Calculated properties

formula, space group, case, theory, remark, density of states within about 0.2 eV of the Fermi level [states/eV per atom]
Pd4Au3Al intermetallic, I4/mmm, "(100) surface, 4.1 Å film", r2SCAN, doubtful, 0.252